Simulation summary

Within DFT (PBEsol), CsF6RbSn (P-3m1) (P-3m1 site ordering, fraction of unlike pairs = 0%) is found to have a computed energy gap of 5.4 eV.